With r2SCAN, we obtain for Ca4HfN4 [P-1, triclinic] ((100) plane strained biaxially by -1%) a volume per atom of 16.7 Å³ per atom.
Calculations on Co2CuIn [P3m1] with PET-OMat-S (machine-learned potential) yield a lowest zone-center optical phonon frequency (negative if imaginary) of 70.90 cm⁻¹.
Calculations on Mg2MnO6Ti [P4/mmm, tetragonal] with PBEsol (remark: not the ground state) yield a volume per atom of 10.4 Å³ per atom.
Calculations on MoReTe4 [P-6m2] with LDA yield a density of states within about 0.2 eV of the Fermi energy of 0.649 states/eV per atom and a largest atomic spin magnetic moment of 0.000 μB.
With PBE, we obtain for BaCu3H2O10V2 [C2/m, monoclinic] ((010) plane strained biaxially by +1%) a density of states within about 0.4 eV of the Fermi energy of 0.433 states/eV per atom, an energy difference ΔE with respect to the unstrained lattice of 1.199 meV/atom and an average in-plane normal stress (+ tensile, − compressive) of 1.306 GPa.
With PBE, we obtain for LiPbH3 [Pm-3m] a Hill-averaged Poisson ratio of 0.222, a longitudinal wave speed cL in a polycrystal of 3.686 km s⁻¹, a transverse wave speed cT in a polycrystalline solid of 2.204 km s⁻¹ and a Debye temperature from elastic wave velocities of 324.1 K.
Calculations on CsLiO6Ta2 [Fm-3m, cubic] (under 2.5 GPa pressure) with PBE0@PBE yield a calculated electronic band gap of 4.58 eV.
With r2SCAN, we obtain for Nb3MoCN3 [Pmm2] a formation energy per atom of -0.85 eV/atom.
Calculations on ordered Ta0.2Nb0.8N [P-6m2, hexagonal] ((11-20) plane strained biaxially by -1.2%) with r2SCAN yield a volume per atom of 10.7 Å³ per atom.
With MACE-MPA-0 (machine-learned potential), we obtain for Al2BaO6Zr [P4/mmm, tetragonal] a modulus of rigidity (Hill average) of 109.6 GPa, a Young's modulus (Voigt–Reuss–Hill average) of 272.2 GPa, a single-crystal elastic constant C11 of 286.4 GPa, a single-crystal elastic constant C12 of 153.6 GPa, a single-crystal elastic constant C13 of 100.5 GPa and a single-crystal elastic constant C33 of 298.6 GPa.
With r2SCAN+D3(BJ), we obtain for Ag2AuSn [P3m1, trigonal] ((0001) plane strained biaxially by +1%) (remark: doubtful) a density of states within about 0.2 eV of the Fermi energy of 0.304 states/eV per atom.
With rVV10, we obtain for SnGeO2 [Cm] a volume per atom of 17.1 Å³ per atom.
Calculations on CuPt-ordered In0.5Ga0.5P [R3m, rhombohedral] with PBEsol yield a single-crystal elastic constant C33 of 149.2 GPa, a single-crystal elastic constant C44 of 35.49 GPa, a Hill-averaged Poisson ratio of 0.270, a Vickers hardness predicted by an empirical model of 6.028 GPa, a longitudinal wave speed cL in a polycrystal of 5.301 km s⁻¹ and a transverse wave speed cT in a polycrystalline solid of 2.976 km s⁻¹.
Calculations on CoCuIr4O8 [F-43m, cubic] with PBEsol yield a net magnetization of 0.24 μB/atom.
With PBEsol, we obtain for Co3Cu3Al2 [Fmmm] a formation energy per atom of -0.18 eV/atom.
Calculations on CaGeMoO6 [P312, trigonal] with HSE03 yield a calculated electronic band gap of 2.93 eV.
With LDA, we obtain for Al2S3 [Cc, monoclinic] (using the Ga2S3 cell parameters) a calculated minimum direct energy gap of 2.714 eV. Experiment gives unstrained Al2S3 (α, P61) a band gap of 4.1 eV (300 K).
Calculations on NaNbO3 [R3c, rhombohedral] with AM05 yield an electron effective mass of 1.05 m0.
With LDA, we obtain for SrPbTi2O6 [P4/mmm] (-1% biaxial strain in the (001) plane) (remark: doubtful) an electron effective mass of 0.59 m0.
With PBE0@PBE, we obtain for ordered In0.5Al0.5Sb [R3m, rhombohedral] a calculated electronic band gap of 1.38 eV.
Calculations on Mo2Se5Te3W2 [P3m1, trigonal] (-3% uniaxial deformation along [11-20]) with rev-vdW-DF2 yield an energy difference ΔE with respect to the unstrained lattice of 10.73 meV/atom and a tension-positive uniaxial stress of -5.266 GPa.
Calculations on a 2D sheet of In2STe2 with r2SCAN yield a density of states within about 0.2 eV of the Fermi energy of 0.321 states/eV per atom.
With PBE, we obtain for MgO3Zn2 [P3m1, trigonal] a density ρ of 4.563 g/cm^3, a mean distance to the closest neighbouring atom of 1.995 angstrom, an a of 3.271 angstrom, a cell length c of 7.976 angstrom and a ⟨d⟩ from the Mg site to its 4 NNs of 1.988 angstrom.
Calculations on ilmenite NaSbO3 [R-3] (+1% biaxial strain in the (0001) plane) with HSE06 yield a calculated minimum direct energy gap of 4.500 eV. In experiments on unstrained NaSbO3 (ilmenite, R-3), the band gap is 3.6 eV.
With PBE, we obtain for ordered MgS0.75Te0.25 [Cm, monoclinic] (under 4 GPa pressure) a volume per atom of 23.7 Å³ per atom.
Calculations on ordered Ge0.5Si0.5O2 [C2, monoclinic] with MACE-MPA-0 (machine-learned potential) yield a volume per atom of 16.5 Å³ per atom.
With vdW-DF-cx, we obtain for Al5InN6 [Cm, monoclinic] ((100) plane strained biaxially by +2.4%) a calculated electronic band gap of 2.74 eV.
Calculations on CdPbSe2 [P3m1, trigonal] with PET-MAD-S 1.6+D3(BJ) (machine-learned potential) yield a volume per atom of 33.3 Å³ per atom.
Calculations on t-HfO2 (+3% uniaxial deformation along [001]) with PBEsol yield an energy difference ΔE with respect to the unstrained lattice of 8.406 meV/atom and a tension-positive uniaxial stress of 8.266 GPa.
With rev-vdW-DF2, we obtain for ordered Sn0.5Ge0.5Te2 [P-3m1, trigonal] a formation energy per atom of -0.05 eV/atom.
Calculations on Fe8Hf3W [P3m1, trigonal] with PET-OMat-S (machine-learned potential) yield a volume per atom of 13.4 Å³ per atom.
Calculations on AlCu3Pt [R3m, rhombohedral] with PBE yield a bulk resistivity × MFP, c direction of 14.44 10⁻¹⁶ Ω m².